DFT results

At the MACE-MPA-0 (machine-learned potential) level, IrRh₂Co₉ (P6̄2m) (under biaxial strain of +2.25% in the (0001) plane) shows a V/N of 12.4 Å3/atom.